Computed values

(110)-oriented cubic MoW2Ta surface (space group Fm-3m), 9.0 Å film
functional: PET-OMAD-S (machine-learned potential)
surface energy σ: 3.21 J/m2

tetragonal AlNb2Sc (space group P4/mmm), Zr(Sc) center, 1 in 8
functional: DFT (PBEsol)
energy of substitution: -0.08 eV